First-principles data

| crystal | case | method | result |
|---|---|---|---|
| atomic B adsorbate on the Ru(10-10) slab | 1.4 B atoms per nm², energetically preferred site | rev-vdW-DF2 | vertical offset of B above the highest atoms of the clean substrate 0.76 Å; closest boron–ruthenium contact distance 2.06 Å; q_Bader(B) -0.05 e |
| saddle point for B migration into the Al/Co-terminated (110) surface of CoAl | between the most favorable on-surface site and the most favorable site in the first 2.15 Å below the surface, 1.5 B atoms/nm² | rev-vdW-DF2 | vertical offset of B above the highest atoms of the clean substrate -0.32 Å; closest boron–cobalt contact distance 1.81 Å; closest boron–aluminum contact distance 2.08 Å; q_Bader(B) -1.06 e |